{"compound": "amorphous InGaZnO_x (In/Ga/Zn molar ratio 1/4/1)", "system": "O atom (bonded to 1 In and 3 Ga; 3.05 Å from the defect) at an O vacancy (charge 0; the missing O was bonded to 1 In and 2 Ga; nearest metals Ga at 1.3 Å, Ga at 1.7 Å, In at 2.5 Å, Ga at 3.1 Å and Ga at 3.4 Å)", "method": "DFT-r2SCAN", "remark": "not checked against measurements; a learned potential made the glass; with the core hole its sign may differ", "initial-state O 1s binding-energy shift (relative to its element's mean in the defect-free film) [eV]": 0.13, "initial-state O 1s binding-energy shift (relative to the same atom without the defect) [eV]": -0.01}
{"compound": "clean RuAl(110)", "system": "N atom (bonded to 2 C and Si) of intact adsorbed SiH3(NiPr2), surface coverage 1.00 nm⁻²", "method": "r2SCAN on r2SCAN+rVV10 geometries", "remark": "at best metastable, as a reacted form is lower", "Bader charge of N (ground state) [e]": -1.55, "Bader charge of N (with the core hole, counting its charge) [e]": -1.35, "adsorbate's gain of Bader electrons with the core hole (which overstates the charge transfer)": 0.36}
{"compound": "clean (0001) surface of cobalt", "system": "surface Co atom (bonded to 9 Co, and to F of the adsorbate; 0.1 Å above the adsorbate-free surface's top heavy atom; one of 4 alike) beside reacted XeF2 (split into Xe (with no bond to the surface) and 2 × F (on Co)), surface coverage 1.19 nm⁻²", "method": "r2SCAN+rVV10", "remark": "other products may be lower", "shortest bond length Co-Co [Å]": 2.40, "longest bond length Co-Co [Å]": 2.60, "bond length Co-F (to the adsorbate) [Å]": 2.02}
{"compound": "ZrO2 (polar orthorhombic, No. 29) doped with Ba and W on 6.25% and 6.25% of the cation sites respectively", "system": "at zero stress, single quasirandom Zr28Ba2W2O64 supercell without domain walls, tensor axes: 1 long axis, 3 along P (P = 0 in fluorite)", "method": "DFT-HSE06", "remark": "not checked against measurements; the polar phase is strongly distorted; uncertain, as one strain is very soft; functionals disagree widely", "piezoelectric constant d33 [pm/V]": -11.9}
{"compound": "zinc telluride (ZnTe)", "system": "Re_Zn defect", "method": "r2SCAN+rVV10", "remark": "this charge state isn't settled", "distance from the Re atom to its nearest neighbour, Te (charge +2) [Å]": 2.59, "displacement of the Re atom from the lattice site (charge +2) [Å]": 0.07, "distance from the Re atom to its nearest neighbour, Te (charge -1) [Å]": 2.60, "displacement of the Re atom from the lattice site (charge -1) [Å]": 0.06, "distance from the Re atom to its nearest neighbour, Zn (charge -2) [Å]": 2.49, "displacement of the Re atom from the lattice site (charge -2) [Å]": 0.40}
{"compound": "bare tungsten(110)", "system": "reaction MoCl5 → MoCl4* + Cl* at a full inhibitor layer of pyridine (bound by pyridine → C5H4N* + ½ H2; 4.7 per nm²), cell footprint 1.48 nm²", "method": "optB88-vdW//r2SCAN+rVV10", "remark": "not checked against measurements; the inhibitors move aside, over an unknown barrier; the top may be a constrained point on the way into the layer", "transition-state energy (relative to the separated reactants) [eV]": -1.19, "shift of the transition-state energy by the inhibitor (inhibited less uninhibited surface, each at its best site) [eV]": 4.80}
{"compound": "clean Ge(001)-(2×1) surface", "system": "reaction GeH4(g) → GeH3* + H* (dissociative adsorption) at the two atoms of one dimer (bare Ge and bare Ge), cell cross-section 2.56 nm² parallel to the surface", "method": "RPBE//r2SCAN+rVV10", "remark": "r2SCAN+rVV10 missed its lab check on barriers", "activation barrier (from the adsorbed state) [eV]": 0.56, "transition-state energy (relative to the separated reactants) [eV]": 0.73, "reverse barrier [eV]": 1.67, "overall barrier (largest rise from any state to a later one) [eV]": 0.73}
{"compound": "ZrIr", "space_group": "Cmcm", "system": "r2SCAN structure, axes a < c < b", "method": "LAK + Boltzmann transport with a constant relaxation time", "remark": "the same calculation in r2SCAN missed its lab check on Hall coefficients for a constant mean free path; a component's sign depends on the scattering that is assumed; so anisotropic that a polycrystal's value can lie far from the mean", "ordinary weak-field Hall coefficient at 295 K (negative if electron-like) (field along a) [×10⁻¹⁰ m³/C]": 15.5, "ordinary weak-field Hall coefficient at 295 K (negative if electron-like) (field along b) [×10⁻¹⁰ m³/C]": -0.204, "ordinary weak-field Hall coefficient at 295 K (negative if electron-like) (field along c) [×10⁻¹⁰ m³/C]": 2.30, "ordinary weak-field Hall coefficient at 295 K (negative if electron-like) (averaged over directions) [×10⁻¹⁰ m³/C]": 5.88}